Computed values

crystal	space group	method	result
Mn2(CO3)3	P-1	r2SCAN+U	elastic tensor component C$_{44}$ 5.4 GPa; elastic tensor component C$_{55}$ 37.0 GPa; elastic tensor component C$_{66}$ 12.0 GPa; elastic tensor component C$_{14}$ -1.3 GPa; elastic tensor component C$_{15}$ -17.2 GPa; elastic tensor component C$_{16}$ -1.6 GPa
Sr2Fe(CN)2	Ibam	r²SCAN	elastic tensor component C$_{44}$ 30.6 GPa; elastic tensor component C$_{55}$ 57.6 GPa; elastic tensor component C$_{66}$ 34.0 GPa
GdTa$_4$O$_{12}$	No. 6	r²SCAN	elastic tensor component C$_{46}$ 3.5 GPa
Sc$_8$MgZr$_2$	No. 12	r²SCAN	elastic tensor component C$_{44}$ 47.9 GPa; elastic tensor component C$_{55}$ 20.0 GPa; elastic tensor component C$_{66}$ 47.3 GPa; elastic tensor component C$_{15}$ -10.5 GPa; elastic tensor component C$_{25}$ 0.0 GPa; elastic tensor component C$_{35}$ 11.3 GPa